Simulation summary

r²SCAN predicts that TaRu2 (P6422, No. 181) has a calculated band gap of 0.0 eV.
PBEsol+DMFT predicts that TiHfN2 (R-3m, No. 166) has a calculated band gap of 0.0 eV.